Relaxed structures from a DFT study of Al on Zr's site near the interface of amorphous ZrO2 on amorphous Al2O3

They can include metastable forms and reference structures, such as a clean host or a free molecule. Learned potentials proposed many of the starting structures, and made any amorphous part.

A periodic cell (Al53O158Zr39, charge +1), relaxed in r2SCAN:
250
Lattice="11 0 0 0 11 0 0 0 23.5601" pbc="T T T"
O 0.677 4.505 0.145
Al 3.252 7.135 0.074
Zr 10.998 6.55 0.164
Zr 4.59 2.266 0.42
Zr 1.076 9.453 0.379
O 9.581 3.09 0.515
O 3.697 5.408 0.543
O 2.28 0.136 0.594
O 7.052 7.223 0.566
Zr 8.091 1.796 0.818
Zr 4.429 9.99 1.029
O 10.066 8.272 1.071
Zr 8.016 8.891 1.06
O 1.647 7.546 1.256
O 4.339 7.775 1.414
O 8.54 10.932 1.444
O 7.415 4.951 1.608
O 0.812 1.918 1.675
O 6.266 9.795 1.742
Zr 5.321 5.789 1.87
O 4.309 1.084 1.998
O 4.973 3.677 1.995
O 10.19 5.837 2.129
Zr 10.954 3.784 2.156
O 0.755 9.776 2.412
O 6.934 1.631 2.601
O 3.333 9.876 2.743
Zr 2.043 0.576 2.78
O 1.576 4.269 3.083
Zr 10.628 8.015 3.079
O 8.443 8.918 3.136
Zr 2.946 7.926 3.24
Zr 8.249 5.3 3.416
O 3.899 6.142 3.37
O 6.603 6.653 3.406
Zr 7.343 10.767 3.382
Zr 5.136 2.399 3.584
O 9.445 3.537 3.576
O 1.255 7.002 3.857
O 3.255 1.592 4.131
O 6.904 3.893 4.24
O 8.973 0.626 4.287
O 9.358 6.923 4.415
O 0.944 0.713 4.514
O 6.045 9.567 4.491
Zr 2.58 5.025 4.589
O 4.348 3.939 4.661
Zr 7.415 7.917 4.892
Zr 8.316 2.448 5.046
O 10.914 8.923 4.972
O 6.408 1.443 5.167
O 3.384 8.338 5.209
Zr 10.372 10.787 5.567
O 1.791 3.406 5.687
O 7.487 5.94 5.737
O 8.529 9.477 5.779
Zr 2.313 1.42 5.978
Zr 5.758 4.746 5.959
Zr 10.761 7.13 6.124
O 1.48 5.946 6.158
Zr 4.736 9.442 6.154
O 4.109 0.417 6.312
O 9.962 1.914 6.328
O 10.108 5.098 6.309
O 4.065 5.881 6.469
O 7.605 3.397 6.742
O 6.433 8.278 6.68
O 1.328 10.827 6.829
O 4.763 3.264 7.146
Zr 0.677 4.099 7.234
Zr 5.729 1.43 7.374
O 0.971 8.13 7.492
Zr 8.413 5.147 7.564
Zr 2.787 6.956 7.589
Zr 7.785 9.627 7.631
O 9.936 10.463 7.618
O 7.735 0.737 7.652
O 9.33 7.197 7.711
O 5.787 10.346 7.92
O 1.522 2.272 7.972
O 6.335 5.333 7.979
O 3.691 8.77 7.986
Zr 9.46 1.58 8.345
O 10.011 3.683 8.458
O 1.443 5.494 8.548
Zr 0.763 9.946 8.474
O 4.035 1.006 8.954
Zr 4.97 4.265 8.974
O 6.08 2.523 9.12
O 3.857 6.232 9.447
O 8.588 9.189 9.486
Zr 4.367 10.035 9.538
O 8.527 5.506 9.619
O 10.81 0.666 9.725
Zr 2.26 1.782 9.838
O 3.132 3.723 9.785
Zr 9.456 7.255 9.913
O 2.201 10.48 9.869
O 8.516 2.343 9.966
O 1.654 7.677 10.137
O 5.935 8.484 10.106
O 0.363 8.386 10.154
Zr 1.956 5.329 10.488
Zr 9.538 3.867 10.639
O 0.796 3.622 10.672
O 5.962 10.945 10.729
Zr 5.69 1.915 10.986
O 5.595 4.165 11.007
Zr 4.774 7.187 11.048
O 10.73 5.987 11.065
Zr 7.531 9.695 11.193
O 3.721 8.922 11.308
Al 10.457 0.677 11.518
O 3.773 1.703 11.452
O 8.576 7.817 11.604
O 8.624 0.287 11.812
O 1.342 1.368 11.779
Zr 1.676 9.015 11.861
O 10.114 2.39 12.143
O 3.143 6.132 12.058
O 8.34 4.442 12.195
O 6.325 6.516 12.217
Al 6.611 4.749 12.28
O 0.059 10.169 12.331
Al 0.796 3.046 12.387
O 6.653 2.164 12.763
Al 2.831 1.279 12.914
Al 10.775 6.232 12.862
Al 7.665 7.35 13.139
O 1.1 7.453 13.065
O 7.111 9.11 13.118
O 0.574 4.682 13.204
Al 8.394 1.417 13.331
O 2.244 10.486 13.431
O 2.222 2.915 13.522
O 9.159 6.317 13.702
O 4.369 0.708 13.776
Al 2.832 6.611 13.793
O 6.668 4.581 14.047
O 9.842 0.661 14.092
O 3.595 8.233 14.084
Al 0.372 10.72 14.133
Al 8.461 4.571 14.182
Al 5.794 1.613 14.27
O 8.789 2.854 14.425
Al 3.748 10.074 14.444
O 4.451 5.891 14.541
O 7.164 0.539 14.56
Al 1.551 4.069 14.84
Al 6.978 9.796 14.755
O 6.859 7.289 14.87
O 0.947 1.218 15.098
Al 5.003 7.579 15.111
Al 10.275 2.112 15.193
O 2.008 5.817 15.204
Al 5.427 4.627 15.284
O 5.315 9.494 15.299
O 10.936 9.624 15.427
O 5.302 2.803 15.522
O 10.903 3.817 15.568
O 8.291 9.217 15.787
O 8.473 5.189 15.974
O 3.202 10.855 15.953
Al 8.233 7.364 16.088
Al 2.274 1.369 16.231
O 2.483 3.21 16.157
O 9.994 7.087 16.399
Al 9.379 10.462 16.525
O 9.758 1.258 16.638
Al 10.269 5.194 16.627
Al 0.081 8.449 16.716
O 4.36 7.353 16.756
O 5.86 4.893 17.036
Al 2.299 6.263 16.966
Al 5.54 2.428 17.319
O 1.662 7.923 17.346
Al 4.321 10.392 17.288
O 7.281 2.869 17.522
Al 7.653 4.675 17.497
O 0.754 5.522 17.525
O 5.358 0.755 17.589
O 7.354 7.182 17.645
O 8.025 -0.001 17.774
Al 8.533 1.673 17.788
O 10.345 9.692 17.823
O 2.511 1.56 17.944
Al 2.559 3.409 17.961
Al 5.605 7.633 17.953
O 9.609 4.41 18.144
O 3.214 5.199 18.064
O 5.506 9.353 18.163
O 2.925 10.101 18.408
O 4.421 3.181 18.579
Al 4.92 4.992 18.632
Al 6.843 10.3 18.847
Al 2.113 8.664 18.894
O 1.176 3.556 19.124
Al 0.162 5.048 19.201
O 7.591 5.133 19.235
O 5.31 6.61 19.333
O 9.106 2.089 19.366
Al 7.969 6.994 19.443
Al 10.666 10.391 19.424
Al 2.637 0.529 19.475
O 0.815 0.665 19.734
O 9.691 6.909 19.673
O 7.596 8.884 19.665
Al 8.8 3.875 19.796
O 0.669 9.008 19.863
O 1.1 6.265 20.153
O 3.042 7.926 20.162
O 6.669 0.446 20.278
Al 0.951 2.337 20.394
O 2.709 2.018 20.492
O 5.316 4.46 20.456
Al 3.948 3.228 20.578
Al 10.977 7.569 20.607
O 9.417 10.796 20.577
Al 8.225 1.301 20.736
O 10.263 4.253 20.743
O 3.714 10.648 20.761
Al 2.665 6.318 20.999
O 7.826 3.082 21.096
Al 5.686 6.108 21.18
O 7.229 6.988 21.17
O 2.946 4.534 21.341
Al 5.241 0.303 21.447
Al 7.207 8.73 21.376
Al 3.932 8.89 21.388
O 5.035 2.244 21.598
O 5.624 9.386 21.717
Al 6.343 3.487 21.854
O 4.287 6.964 21.943
O 0.392 2.401 22.104
O 0.029 8.076 22.32
Al 9.48 10.623 22.323
O 8.405 1.001 22.504
Al 10.299 3.849 22.549
O 6.333 5.094 22.61
O 1.905 6.349 22.649
O 8.358 9.284 22.6
O 9.365 5.499 22.95
O 3.065 8.933 23.039
Al 2.44 4.546 23.108
O 0.007 10.956 23.095
O 5.054 0.37 23.23
O 2.704 2.772 23.44
Al 1.219 1.522 23.497
O 6.542 2.719 23.514
Al 7.705 5.692 23.543

A periodic cell (Al53O158Zr39, charge +2, net moment 1 μB), relaxed in r2SCAN:
250
Lattice="11 0 0 0 11 0 0 0 23.5601" pbc="T T T"
O 0.729 4.488 0.147
Al 3.301 7.117 0.07
Zr 0.05 6.53 0.174
Zr 4.618 2.248 0.435
Zr 1.123 9.438 0.378
O 9.617 3.071 0.521
O 3.752 5.386 0.526
O 7.123 7.222 0.493
O 2.32 0.123 0.585
Zr 8.122 1.788 0.834
Zr 4.471 9.97 1.022
O 10.116 8.252 1.075
Zr 8.065 8.866 1.064
O 1.704 7.528 1.234
O 4.386 7.748 1.411
O 8.582 10.928 1.447
O 7.436 4.941 1.61
O 0.855 1.911 1.672
O 6.311 9.772 1.725
Zr 5.333 5.755 1.898
O 4.344 1.071 2.007
O 4.986 3.66 2.01
O 10.238 5.822 2.125
Zr 10.989 3.771 2.183
O 0.8 9.749 2.409
O 6.966 1.632 2.627
O 3.366 9.863 2.713
Zr 2.062 0.554 2.781
O 1.598 4.254 3.115
Zr 10.667 7.984 3.088
O 8.483 8.914 3.135
Zr 2.983 7.914 3.217
Zr 8.264 5.297 3.427
O 3.934 6.124 3.392
O 6.64 6.672 3.373
Zr 7.38 10.758 3.361
Zr 5.131 2.386 3.612
O 9.461 3.535 3.598
O 1.304 6.973 3.833
O 3.265 1.549 4.15
O 6.91 3.913 4.25
O 8.947 0.627 4.364
O 9.383 6.904 4.414
O 0.923 0.715 4.487
O 6.084 9.617 4.504
Zr 2.577 5.048 4.629
O 4.336 3.924 4.687
Zr 7.423 7.928 4.885
O 10.96 8.906 4.962
Zr 8.306 2.468 5.074
O 6.36 1.508 5.216
O 3.413 8.383 5.154
Zr 10.397 10.751 5.576
O 1.783 3.412 5.71
O 7.473 5.967 5.731
O 8.588 9.405 5.785
Zr 2.272 1.406 5.983
Zr 5.729 4.78 5.967
O 1.452 5.961 6.184
Zr 10.741 7.144 6.156
Zr 4.718 9.45 6.167
O 4.066 0.429 6.386
O 10.002 1.959 6.371
O 10.087 5.106 6.365
O 4.027 5.899 6.481
O 6.416 8.3 6.667
O 7.63 3.431 6.76
O 1.255 10.838 6.818
O 4.785 3.292 7.187
Zr 0.652 4.077 7.243
Zr 5.724 1.45 7.36
O 0.969 8.146 7.502
O 7.729 0.764 7.577
Zr 8.386 5.201 7.579
Zr 7.759 9.645 7.605
O 9.894 10.483 7.634
Zr 2.738 6.961 7.673
O 9.314 7.245 7.721
O 5.781 10.375 7.949
O 1.526 2.266 7.998
O 6.323 5.385 7.963
O 3.698 8.771 7.984
Zr 9.436 1.579 8.313
O 9.967 3.651 8.546
Zr 0.696 9.94 8.529
O 1.445 5.436 8.555
Zr 5.001 4.309 8.989
O 4.134 1.103 9.078
O 6.219 2.558 9.112
O 3.952 6.188 9.469
O 8.418 9.212 9.471
Zr 4.35 10.052 9.55
O 8.515 5.559 9.615
O 10.709 0.723 9.74
O 3.161 3.724 9.773
O 2.189 10.547 9.82
Zr 2.245 1.821 9.87
Zr 9.445 7.391 9.916
O 8.294 2.35 10.048
O 1.962 7.507 10.089
O 5.848 8.52 10.141
O 0.085 8.66 10.14
Zr 2.027 5.332 10.493
Zr 9.578 4.044 10.64
O 0.807 3.671 10.7
O 5.882 10.95 10.806
Zr 5.614 1.924 10.95
O 5.583 4.155 11.007
O 10.659 6.009 11.085
Zr 4.703 7.23 11.096
Zr 7.452 9.711 11.217
O 3.642 8.97 11.339
O 3.698 1.761 11.505
Al 10.402 0.669 11.552
O 8.506 7.858 11.618
Zr 1.545 8.963 11.687
O 8.559 0.308 11.79
O 1.249 1.375 11.798
O 10.002 2.447 11.993
O 3.158 6.074 12.118
O 8.314 4.512 12.189
O 6.264 6.535 12.234
Al 6.576 4.77 12.272
O 0 10.137 12.327
Al 0.716 3.052 12.387
O 6.595 2.172 12.742
Al 2.756 1.267 12.932
Al 10.732 6.25 12.878
O 1.095 7.431 13.038
Al 7.605 7.378 13.144
O 7.011 9.123 13.152
Al 8.346 1.466 13.28
O 0.426 4.654 13.254
O 2.177 10.486 13.418
O 2.129 2.917 13.535
O 9.112 6.369 13.729
O 4.319 0.696 13.782
Al 2.782 6.633 13.807
O 9.896 0.768 13.932
O 6.638 4.596 14.044
Al 8.438 4.599 14.139
O 3.594 8.232 14.118
Al 0.363 10.717 14.095
Al 5.749 1.607 14.239
O 8.778 2.889 14.383
Al 3.671 10.07 14.424
O 7.15 0.564 14.55
O 4.386 5.892 14.589
Al 6.919 9.83 14.779
Al 1.494 4.053 14.854
O 6.807 7.287 14.896
O 0.903 1.207 15.136
Al 4.968 7.572 15.146
Al 10.249 2.117 15.166
O 1.93 5.816 15.21
Al 5.373 4.617 15.251
O 5.265 9.537 15.397
O 10.856 9.653 15.414
O 5.261 2.804 15.497
O 10.863 3.809 15.643
O 8.247 9.221 15.78
O 3.143 10.826 15.946
O 8.463 5.185 15.969
Al 8.211 7.383 16.064
Al 2.25 1.344 16.234
O 2.45 3.205 16.16
O 9.977 7.109 16.387
Al 9.355 10.434 16.529
O 9.652 1.234 16.558
Al 10.243 5.247 16.599
Al 0.076 8.474 16.698
O 4.367 7.373 16.8
O 5.826 4.903 17.011
Al 2.225 6.242 16.964
Al 4.376 10.309 17.187
Al 5.48 2.391 17.278
O 1.648 7.918 17.325
Al 7.568 4.614 17.393
O 5.325 0.728 17.528
O 7.23 2.841 17.494
O 0.681 5.536 17.571
O 7.391 7.186 17.665
Al 8.467 1.626 17.754
O 10.346 9.695 17.829
O 8.005 10.954 17.777
O 2.49 1.551 17.94
Al 2.519 3.383 17.96
O 3.158 5.191 18.048
Al 5.632 7.622 17.969
O 9.552 4.421 18.181
O 5.547 9.333 18.208
O 2.987 10.076 18.376
O 4.398 3.182 18.546
Al 4.855 4.987 18.58
Al 2.165 8.654 18.866
Al 6.876 10.257 18.889
O 1.132 3.552 19.13
O 7.761 5.093 19.146
O 9.102 2.042 19.316
Al 0.176 5.098 19.276
O 5.344 6.55 19.311
Al 2.697 0.503 19.443
Al 8.084 7.079 19.409
Al 10.71 10.384 19.428
O 0.871 0.639 19.744
O 9.796 6.854 19.653
O 7.712 8.891 19.697
Al 8.862 3.765 19.833
O 0.717 8.996 19.84
O 3.099 7.915 20.136
O 1.172 6.262 20.18
O 6.699 0.431 20.273
O 2.768 2.017 20.448
Al 1.015 2.305 20.397
O 5.438 4.416 20.386
Al 4.024 3.206 20.544
Al 0.055 7.572 20.622
O 9.471 10.8 20.59
Al 8.258 1.25 20.738
O 10.277 4.254 20.759
O 3.757 10.636 20.75
Al 2.745 6.315 21.001
O 7.865 3.035 21.095
O 7.286 6.945 21.081
Al 5.738 6.07 21.159
O 3.052 4.529 21.312
Al 5.277 0.29 21.448
Al 7.26 8.683 21.403
Al 3.98 8.882 21.371
O 5.084 2.225 21.585
O 5.679 9.362 21.69
Al 6.391 3.45 21.866
O 4.35 6.944 21.919
O 0.436 2.394 22.094
O 0.086 8.067 22.324
Al 9.52 10.618 22.342
O 8.425 0.98 22.512
Al 10.348 3.838 22.575
O 6.4 5.073 22.574
O 1.964 6.321 22.638
O 8.418 9.261 22.599
O 9.413 5.48 22.957
O 3.122 8.912 23.023
Al 2.493 4.529 23.091
O 0.047 10.95 23.103
O 5.091 0.356 23.226
O 2.745 2.755 23.415
Al 1.256 1.508 23.497
O 6.569 2.707 23.525
Al 7.751 5.661 23.553

A periodic cell (Al53O158Zr39, charge +1), relaxed in r2SCAN:
250
Lattice="11 0 0 0 11 0 0 0 23.5601" pbc="T T T"
Al 3.288 7.123 0.011
O 0.715 4.494 0.089
Zr 0.045 6.536 0.124
Zr 1.126 9.448 0.329
Zr 4.623 2.296 0.419
O 2.337 0.143 0.535
O 9.623 3.089 0.48
O 3.736 5.402 0.492
O 7.103 7.205 0.558
Zr 8.123 1.828 0.812
Zr 4.474 9.987 0.934
O 10.114 8.26 1.059
Zr 8.07 8.865 1.063
O 1.708 7.541 1.169
O 4.389 7.781 1.332
O 8.555 10.949 1.429
O 0.852 1.908 1.636
O 7.473 4.932 1.599
O 6.295 9.771 1.696
Zr 5.359 5.807 1.837
O 4.38 1.131 1.99
O 5.022 3.723 1.982
Zr 10.993 3.783 2.125
O 10.278 5.825 2.079
O 0.861 9.735 2.359
O 3.42 9.915 2.644
Zr 2.096 0.576 2.728
O 7.028 1.718 2.654
O 1.645 4.294 2.966
Zr 10.713 7.94 3.05
Zr 3.009 7.966 3.128
O 8.461 8.943 3.14
O 3.961 6.188 3.324
Zr 7.333 10.786 3.292
Zr 8.261 5.279 3.425
O 6.641 6.644 3.392
O 9.466 3.51 3.55
Zr 5.117 2.484 3.611
O 1.376 6.937 3.719
O 3.244 1.637 4.1
O 6.941 3.947 4.344
O 9.39 6.887 4.336
O 0.936 0.694 4.426
O 8.865 0.503 4.456
Zr 2.517 5.144 4.513
O 6.178 9.661 4.56
O 4.312 4.031 4.662
Zr 7.442 7.929 4.873
O 0.065 8.899 4.865
Zr 8.304 2.435 5.019
O 3.437 8.471 5.045
O 6.297 1.575 5.171
O 1.709 3.511 5.531
Zr 10.466 10.725 5.55
O 7.461 6 5.806
Zr 2.222 1.472 5.92
O 8.842 9.036 5.95
Zr 5.619 4.938 6.012
O 10.13 1.977 6.201
O 1.422 6.09 6.157
Zr 10.589 7.279 6.202
Zr 4.696 9.434 6.184
O 4.019 0.408 6.289
O 10.066 5.239 6.31
O 4.03 6.077 6.455
O 6.426 8.334 6.667
O 1.222 10.904 6.822
O 7.968 3.26 6.875
O 4.78 3.311 7.144
Zr 0.686 4.231 7.119
Zr 5.642 1.409 7.242
O 7.672 0.74 7.32
O 0.912 8.216 7.536
Zr 8.422 5.196 7.634
Zr 7.77 9.673 7.599
O 9.819 10.625 7.597
Zr 2.672 7.02 7.71
O 1.676 2.479 7.795
O 9.317 7.203 7.864
Zr 9.291 1.801 8.029
O 6.368 5.201 7.981
O 3.704 8.791 7.991
O 5.754 10.399 7.968
O 10.071 3.802 8.462
O 1.617 5.407 8.535
Zr 0.551 10.009 8.581
O 3.91 1.044 8.936
O 6.149 2.309 9.029
Zr 5.074 4.08 9.08
O 0.099 1.265 9.229
O 4.167 5.983 9.524
O 8.331 9.26 9.482
Zr 2.234 1.855 9.641
Zr 4.293 10.133 9.559
O 8.544 5.51 9.689
O 2.1 10.461 9.839
O 10.396 0.278 10.048
O 8.576 2.405 9.976
O 3.275 3.602 9.997
Zr 9.448 7.394 9.977
O 0.046 8.645 10.122
O 2.335 7.419 10.195
O 5.783 8.594 10.197
Zr 2.162 5.356 10.499
O 0.856 3.745 10.629
Zr 9.717 4.021 10.624
O 5.88 0.137 10.723
Zr 6.82 1.942 10.886
O 5.91 3.874 10.991
O 10.664 6.042 11.091
Zr 4.505 7.269 11.06
Zr 7.243 9.632 11.184
O 3.652 9.143 11.433
Zr 1.558 8.972 11.549
O 8.453 7.909 11.645
O 1.889 1.524 11.668
O 8.263 0.485 11.895
Al 10.08 0.628 11.856
O 10.375 2.364 12.091
O 8.374 4.336 12.206
O 3.277 5.95 12.199
O 6.229 6.509 12.159
Al 0.992 3.08 12.291
Al 6.636 4.782 12.267
O 10.963 10.176 12.363
O 6.56 2.147 12.94
Al 10.791 6.245 12.866
O 1.152 7.432 12.988
Al 7.553 7.358 13.127
Al 2.568 1.179 13.247
O 0.615 4.692 13.175
O 6.938 9.132 13.163
O 2.095 10.378 13.49
Al 8.116 1.349 13.617
O 2.256 2.943 13.599
O 4.225 0.656 13.661
O 9.12 6.317 13.675
Al 2.779 6.599 13.799
O 9.764 0.644 13.959
O 6.673 4.623 14.041
O 3.604 8.174 14.121
Al 0.31 10.585 14.111
Al 8.463 4.554 14.163
Al 5.592 1.557 14.286
Al 3.633 9.985 14.414
O 8.729 2.818 14.466
O 4.407 5.845 14.649
O 6.97 0.477 14.727
Al 1.516 4.096 14.836
Al 6.859 9.706 14.847
O 0.955 1.186 14.948
O 6.793 7.325 14.889
Al 10.268 2.104 15.1
O 1.955 5.831 15.218
Al 4.937 7.507 15.178
Al 5.428 4.591 15.283
O 5.189 9.497 15.435
O 5.214 2.786 15.527
O 10.851 3.811 15.508
O 10.843 9.617 15.474
O 8.244 9.184 15.811
O 3.158 10.889 15.903
O 8.453 5.2 15.96
Al 8.215 7.311 16.078
Al 2.205 1.357 16.242
O 2.376 3.191 16.176
O 9.982 7.064 16.391
O 9.761 1.21 16.544
Al 10.258 5.179 16.614
Al 9.347 10.405 16.566
O 4.321 7.337 16.832
Al 0.052 8.417 16.75
O 5.87 4.859 17.036
Al 2.295 6.245 16.975
Al 4.372 10.331 17.173
Al 5.538 2.401 17.311
O 1.645 7.905 17.332
O 5.344 0.73 17.538
O 7.289 2.839 17.488
Al 7.659 4.649 17.491
O 0.744 5.491 17.515
O 7.352 7.161 17.648
Al 8.571 1.67 17.745
O 8.04 0.001 17.772
O 2.489 1.543 17.936
O 10.324 9.654 17.86
Al 2.546 3.39 17.965
Al 5.611 7.623 17.985
O 9.598 4.363 18.102
O 3.21 5.168 18.064
O 5.541 9.341 18.169
O 2.971 10.077 18.338
O 4.423 3.155 18.569
Al 4.925 4.969 18.62
Al 2.155 8.656 18.857
Al 6.872 10.28 18.852
O 1.168 3.531 19.125
Al 0.167 5.035 19.198
O 7.619 5.12 19.226
O 9.138 2.067 19.332
O 5.324 6.576 19.339
Al 2.692 0.494 19.433
Al 8.006 6.978 19.431
Al 10.697 10.362 19.445
O 9.737 6.886 19.627
O 0.862 0.62 19.723
O 7.643 8.874 19.664
Al 8.818 3.853 19.774
O 0.719 8.987 19.846
O 1.138 6.248 20.114
O 3.09 7.909 20.111
O 6.704 0.436 20.26
Al 0.998 2.289 20.372
O 5.359 4.432 20.436
O 2.752 1.985 20.462
Al 3.985 3.202 20.551
Al 0.018 7.548 20.579
O 9.449 10.789 20.584
Al 8.26 1.286 20.72
O 10.264 4.268 20.718
O 3.772 10.625 20.708
Al 2.709 6.299 20.946
O 7.854 3.059 21.069
Al 5.728 6.085 21.16
O 7.266 6.978 21.151
O 2.985 4.517 21.292
Al 3.981 8.872 21.339
Al 5.277 0.307 21.424
Al 7.246 8.718 21.377
O 5.075 2.23 21.568
O 5.662 9.379 21.722
Al 6.376 3.475 21.828
O 4.328 6.954 21.903
O 0.419 2.39 22.064
O 0.05 8.065 22.284
Al 9.498 10.629 22.335
O 8.425 1.006 22.496
Al 10.334 3.848 22.514
O 6.379 5.084 22.589
O 1.943 6.336 22.588
O 8.389 9.278 22.603
O 9.401 5.494 22.923
O 3.099 8.931 22.972
Al 2.475 4.541 23.062
O 0.035 10.957 23.084
O 5.106 0.401 23.203
O 2.739 2.77 23.4
Al 1.257 1.522 23.461
O 6.575 2.727 23.499
Al 7.752 5.671 23.535
